| Crystal | Theory | Remark | Result |
|---|---|---|---|
| R-3m PtCoO2(0001) on P63/mmc Zr2InN(0001) | r2SCAN+rVV10 | - | work of separation (WoS) 7.44 J/m²; minimum distance across the interface d<sub>min</sub> 2.52 Å; Φ(PtCoO<sub>2</sub>) − Φ(Zr<sub>2</sub>InN) 0.593 eV |
| Fm-3m KF(100) on Pca21 ZrO2(100) | r2SCAN+rVV10 | - | work of separation (WoS) 0.792 J/m²; minimum distance across the interface d<sub>min</sub> 2.22 Å; interface dipole Δ -2.91 eV |
| cubic ZnS(110) on a chalcopyrite AgGaTe<sub>2</sub>(101) substrate | r2SCAN+rVV10 | - | work of separation (WoS) 0.295 J/m²; minimum distance across the interface d<sub>min</sub> 2.59 Å; interface dipole Δ 0.0118 eV |
| Fm-3m CaO(100) on Fm-3m Li2O(111) | r2SCAN+rVV10 | - | work of separation (WoS) 0.526 J/m²; minimum distance across the interface d<sub>min</sub> 1.98 Å; interface dipole Δ 0.306 eV |
| hexagonal Ru(10-11) on a rock-salt MgO(100) substrate, lattice match 2 | r2SCAN+rVV10 | this method failed a lab check: work of separation | work of separation (WoS) 0.974 J/m² |
| cubic LaS(100) on a trigonal Ta<sub>2</sub>C(01-11) substrate | r2SCAN+rVV10 | - | work of separation (WoS) 1.84 J/m²; minimum distance across the interface d<sub>min</sub> 2.74 Å; Φ(LaS) − Φ(Ta<sub>2</sub>C) -2.57 eV |
| cubic AlAs(110) on a tetragonal AlInP<sub>2</sub>(112) [zincblende (110)] substrate | r2SCAN+rVV10 | - | work of separation (WoS) 2.00 J/m²; minimum distance across the interface d<sub>min</sub> 2.36 Å; interface dipole Δ 0.0591 eV |
| cubic SrF<sub>2</sub>(111) on a tetragonal InPS<sub>4</sub>(100) substrate | r2SCAN+rVV10 | - | work of separation (WoS) 0.180 J/m²; minimum distance across the interface d<sub>min</sub> 2.99 Å; interface dipole Δ 0.0292 eV |
| hexagonal BeO(10-10) on a rhombohedral CuAlO<sub>2</sub>(11-20) substrate | r2SCAN+rVV10 | - | work of separation (WoS) 0.887 J/m²; minimum distance across the interface d<sub>min</sub> 1.68 Å; interface dipole Δ -0.239 eV |
| cubic NaBr(100) on a cubic Y<sub>2</sub>O<sub>3</sub>(110) substrate | r2SCAN+rVV10 | - | work of separation (WoS) 0.580 J/m²; minimum distance across the interface d<sub>min</sub> 2.25 Å; interface dipole Δ 0.713 eV |
| bcc Nb(110) on a WC-type MoP(10-11) substrate, lattice match 4 | r2SCAN+rVV10 | - | work of separation (WoS) 4.62 J/m²; minimum distance across the interface d<sub>min</sub> 2.51 Å; Φ(Nb) − Φ(MoP) 0.304 eV |
| β-PbF<sub>2</sub>(111) on a monoclinic HfS<sub>3</sub>(001) substrate, lattice match 2 | r2SCAN+rVV10 | - | work of separation (WoS) 0.327 J/m²; minimum distance across the interface d<sub>min</sub> 3.20 Å; interface dipole Δ 0.379 eV |
| trigonal SnS<sub>2</sub>(0001) on a cubic FeSi(100) substrate | r2SCAN+rVV10 | - | work of separation (WoS) 1.45 J/m²; minimum distance across the interface d<sub>min</sub> 2.14 Å; interface dipole Δ 1.14 eV |
| rhombohedral Sr<sub>2</sub>NI(10-14) on a hexagonal MoSe<sub>2</sub>(0001) substrate | r2SCAN+rVV10 | - | work of separation (WoS) 0.394 J/m²; minimum distance across the interface d<sub>min</sub> 3.30 Å; interface dipole Δ -0.696 eV |
| P-3m1 SnS2(0001) on Fm-3m SnF3(100), fit 2 | r2SCAN+rVV10 | - | work of separation (WoS) 0.153 J/m²; minimum distance across the interface d<sub>min</sub> 2.81 Å; interface dipole Δ -0.119 eV |
| Fm-3m MgO(100) on Fm-3m GeTe(100) | r2SCAN+rVV10 | - | work of separation (WoS) 0.422 J/m²; minimum distance across the interface d<sub>min</sub> 3.21 Å; interface dipole Δ 0.123 eV |
| cubic SrS(100) on a cubic BaZrO<sub>3</sub>(100) substrate | r2SCAN+rVV10 | - | work of separation (WoS) 1.75 J/m²; minimum distance across the interface d<sub>min</sub> 2.60 Å; interface dipole Δ 0.453 eV |
| cubic Ar(110) on a rhombohedral InGaZnO<sub>4</sub>(11-20) substrate | r2SCAN+rVV10 | - | work of separation (WoS) 0.185 J/m²; minimum distance across the interface d<sub>min</sub> 3.18 Å; interface dipole Δ -0.298 eV |
| tetragonal MgF<sub>2</sub>(110) on an orthorhombic BaZnOS(110) substrate | r2SCAN+rVV10 | - | work of separation (WoS) 1.27 J/m²; minimum distance across the interface d<sub>min</sub> 2.03 Å; interface dipole Δ 1.07 eV |
| trigonal Ti<sub>6</sub>O(10-10) on a cubic BAs(110) substrate | r2SCAN+rVV10 | this method failed a lab check: work of separation | work of separation (WoS) 3.43 J/m² |
| cubic RbCaF<sub>3</sub>(100) on an orthorhombic Ba<sub>2</sub>PdF<sub>6</sub>(100) substrate | r2SCAN+rVV10 | - | work of separation (WoS) 1.13 J/m²; minimum distance across the interface d<sub>min</sub> 2.17 Å; interface dipole Δ -2.19 eV |
| R-3m Bi2Te3(0001) on R-3 ZnGeO3(0001) | r2SCAN+rVV10 | - | work of separation (WoS) 0.432 J/m²; minimum distance across the interface d<sub>min</sub> 2.95 Å; interface dipole Δ -0.534 eV |
| tetragonal BaTiO<sub>3</sub>(110) on a β-SiB<sub>3</sub>(110) substrate | r2SCAN+rVV10 | - | work of separation (WoS) 1.95 J/m²; minimum distance across the interface d<sub>min</sub> 1.42 Å; interface dipole Δ -1.56 eV |
| Pt(001)/paratellurite-type TeO<sub>2</sub>(101) | r2SCAN+rVV10 | this method failed a lab check: a work of adhesion's change between two substrates | interfacial cleavage energy 1.01 J/m²; interfacial work of adhesion (bounded above by 2γ of the metal) 1.01 J/m²; equilibrium contact angle 127 degrees |